Task: estimate the RPBE result for O2/IrO2(110), clean surface (molecular adsorbate, areal density 0.83 nm⁻²) (remark: the same calculation in r2SCAN+rVV10 missed its lab check; the thin slab distorts).
Answer: binding energy to the surface (negative if bound) -1.23 eV

Q: What does DFT-r2SCAN give for Rh on C's site in ZrC in Fm-3m (remark: not checked against measurements)?
A: The solution energy of Rh relative to bulk Rh and diamond is 4.32 eV.

Task: estimate the DFT-HSE06 result for a V_O–N complex near the m-HfO2(001)/a-SiO2 interface (0.5 Å inside the m-HfO2 layer, measured from interface 2) (remark: one site in one model; this method missed its lab check).
Answer: a_iso (14N, atom with the most spin, q = 0) 23.7 MHz

Task: estimate the DFT-HSE06 result for a nearest-neighbor V_Ge–Sb_Ge pair in Ge (most stable geometry for each charge state).
Answer: V_rel (q = -2, EF = VBM) -9.3 Å³, relaxation volume in charge state -2 with the Fermi level at the conduction band minimum -25.5 Å³, lower bound over defect orientations of the formation energy change per unit tensile biaxial strain in the (001) plane, charge -2, Fermi level at VBM 34 meV/%, biaxial strain coefficient of the defect formation energy ((001) plane, tensile positive), highest value over all orientations, charge state -2, Fermi energy at the valence-band edge 95 meV/%, strain derivative of the defect formation energy for uniaxial stress along [110] (tensile strain positive), charge state -2, EF at the VBM, minimum over defect orientations 4 meV/% and strain coefficient of the formation energy (tension positive) for uniaxial loading along [110] with free lateral relaxation, most positive over orientations, charge -2, Fermi level at EV 89 meV/%

Task: estimate the r2SCAN+rVV10 result for AlN with 6.25% cation-site Zr doping compensated by 2.08% cation-site vacancies in the layered-hexagonal (h-BN-type) phase, layers held planar (in-plane cell vectors of the wurtzite phase's (0001) plane scaled by +2% biaxial strain, one special quasi-random Al44Zr3N48 cell) (remark: not checked against measurements).
Answer: total energy difference with respect to the wurtzite-phase film 199.6 meV per formula unit

Task: estimate the DFT-r2SCAN result for a Zn atom (bonded to 3 O; to 4 O without the defect; 1.94 Å from the defect) at an O vacancy (charge 0; the missing O was bonded to 5 Zn; nearest metals Zn at 1.9 Å, Zn at 2.0 Å, Zn at 2.1 Å, Zn at 2.4 Å and Zn at 2.6 Å) in gallium zinc oxide (amorphous, 1 Ga per 5 Zn) (remark: such values missed their lab check; a learned potential made the glass; the sign means little, as η is near 1).
Answer: C_Q(⁶⁷Zn) 20.7 MHz and quadrupolar asymmetry 0.93

Q: What does DFT-PBEsol give for the band of the bend of SiH bonded to three Si (4 modes per cell) at the reacting site after the step SiH3CH3(g) → SiH2CH3* + H* (at two bonded surface atoms (bare Si and bare Si)) on Si(110) surface with all other sites capped by H (supercell cross-section 1.3 nm²) (remark: not checked against measurements; the product may have lower forms)?
A: The per-cell infrared absorption intensity for light polarized normal to the surface is 2.4 km/mol.

Q: What does HSE06+rVV10 on r2SCAN+rVV10 geometries give for one Sc atom on a free-standing octahedral (1T) HfS2 monolayer missing one S atom from the upper face and a nearest S atom from the lower face (initial adsorption site, periodic layer of 46 atoms per supercell)?
A: The HOMO energy relative to the vacuum level on the atom's side is -4.44 eV and the LUMO energy relative to the vacuum level on the atom's side is -4.01 eV.

Q: What does transition-state theory with Eckart tunneling on PBE0-D3(BJ)//ωB97X-D3(BJ) give for the gas-phase protolysis SiH(N(CH3)2)3 + CH3SH → SiH(N(CH3)2)2(SCH3) + HN(CH3)2 (remark: the same calculation in ωB97M-V missed its lab check on rates; part of the path wasn't followed, so the barrier may be higher)?
A: The log10(k∞/cm³ molecule⁻¹ s⁻¹) at 100 °C is -24.4, the log10(k∞/cm³ molecule⁻¹ s⁻¹) at 200 °C is -22.5, the log10(k∞/cm³ molecule⁻¹ s⁻¹) at 300 °C is -21.2 and the log10(k∞/cm³ molecule⁻¹ s⁻¹) at 400 °C is -20.3.

Task: estimate the PBEsol on HSE06 geometries result for a nearest-neighbor H_i–Hf_Al pair in sapphire (Al2O3) (charge +1, spin 1/2, about C1 symmetry, nucleus: Hf with 1 H at 1.92 Å and 6 O at 1.99 to 2.11 Å, part of the defect, 1.92 Å from the atom with the most spin) (remark: this charge is never the stable one).
Answer: Voronoi spin population of the atom 0.086 electrons

Q: What does ωB97X-D3(BJ) give for the pre-reactive complex for the protonolysis reaction Sc(NH2)2Cl + NH3 → Sc(NH2)3 + HCl in the gas phase (total electron spin 0)?
A: The r(H–Cl) for the bond made in the reaction is 3.09 Å and the Mayer bond index of the H-Cl bond that the reaction creates is 0.00.

Task: estimate the DFT-r2SCAN result for an O atom (bonded to 2 In and 1 Ga; 2.26 Å from the defect) at an O vacancy holding one H (charge -1; as H on metal; the missing O was bonded to 3 In; nearest metals In at 1.7 Å, In at 1.8 Å, In at 2.2 Å, Zn at 3.1 Å and In at 3.2 Å) in InGaZnO4 in the amorphous phase (remark: such values missed their lab check; a learned potential made the glass; it may ionize in a larger cell; metals trap two of the electrons, and in HSE06 such forms are almost never as stable as charge +1).
Answer: ¹⁷O NMR quadrupolar coupling parameter C_Q 6.64 MHz and quadrupolar asymmetry 0.48

Task: estimate the DFT-r2SCAN result for a single interstitial Ti atom in a-Si2N2O (Fermi level in the centre of the gap) (remark: not checked against measurements; a learned potential made the glass; the guest binds to a flaw of the glass in some cells).
Answer: equilibrium charge state 1 e

Q: What does r2SCAN molecular dynamics give for the recoil ejection of N from the surface of initially bare Cu(111), then modified (added N: 18.2 per nm²) (kick along the outward normal to the N atom, which has 4 N-Cu bonds to the surface and is outermost, 0.66 nm² cell at 0 K, one trajectory after a recoil of 6.513 eV)?
A: The kinetic energy of the nitrogen atom's motion normal to the surface at 5.82 fs into the trajectory is 5.56 eV, the kinetic energy of the nitrogen atom's motion normal to the surface at 12.54 fs into the trajectory is 3.51 eV, the kinetic energy of the nitrogen atom's motion normal to the surface at 19.73 fs into the trajectory is 1.97 eV, the kinetic energy of the nitrogen atom's motion normal to the surface at 31.34 fs into the trajectory is 1.15 eV, the kinetic energy of the nitrogen atom's motion normal to the surface at 45.14 fs into the trajectory is 0.86 eV and the kinetic energy of the nitrogen atom's motion normal to the surface at 60.3 fs into the trajectory is 0.73 eV.

Q: What does RPBE + defect scattering theory give for interstitial N next to a vacancy of Si in Pt2Si in I4/mmm (in a hole beside the vacant site) (remark: not checked against measurements)?
A: The orientationally averaged specific residual resistivity (dilute limit) is 25.7 μΩ cm per at.%.

Task: estimate the HSE06 on r2SCAN+rVV10 geometries result for cubic rocksalt (B1) ZnO with sodium and gallium substituting 4.17% and 4.17% of the cations, respectively (zero pressure, one Zn44Na2Ga2O48 SQS) (remark: not checked against measurements).
Answer: ΔE_VBM with respect to the wurtzite phase (aligned at anion sites) 0.02 eV and CBM offset from the wurtzite phase with alignment at the anions 0.25 eV